## MgZnSe₂ (P4̄m2), magnesium-site vanadium, ordered alloy
DD-RSH-CAM results
distance from the V atom to its nearest neighbour, Se (charge +1): 2.45 Å
displacement of the V atom from the lattice site (charge +1): 0.00 Å
distance from the V atom to its nearest neighbour, Se (charge 0): 2.57 Å
displacement of the V atom from the lattice site (charge 0): 0.12 Å